Simulation summary

tetragonal Cd₄ZnS₄Te [I4̄m2]; Stillinger-Weber (force field) (remark: without LO-TO splitting); maximum zone-center phonon frequency (no LO-TO splitting): 428 cm⁻¹
trigonal HfV₃In₂C₂ [P3m1]; PET-MAD-S 1.6 (machine-learned potential) (remark: without LO-TO splitting); maximum zone-center phonon frequency (no LO-TO splitting): 640 cm⁻¹
monoclinic La₆P₅S [C2/m]; MACE-MPA-0 (machine-learned potential) (remark: without LO-TO splitting); maximum zone-center phonon frequency (no LO-TO splitting): 259 cm⁻¹
SrRh2Ga2 [P4/nmm]; GGA-PBEsol (remark: without LO-TO splitting); maximum zone-center phonon frequency (no LO-TO splitting): 238 cm⁻¹
Sc4ZrRh5 [P4/mmm]; GGA-PBEsol (remark: without LO-TO splitting); maximum zone-center phonon frequency (no LO-TO splitting): 314 cm⁻¹
tetragonal CaLa₄Ag₅ [P4/mmm]; GGA-PBEsol (remark: without LO-TO splitting); maximum zone-center phonon frequency (no LO-TO splitting): 167 cm⁻¹
Sc3SiSe [P21/m]; GGA-PBEsol (remark: without LO-TO splitting); maximum zone-center phonon frequency (no LO-TO splitting): 312 cm⁻¹
tetragonal MgZr₂Ti [P4/mmm]; MACE-MPA-0 (machine-learned potential) (remark: without LO-TO splitting); maximum zone-center phonon frequency (no LO-TO splitting): 223 cm⁻¹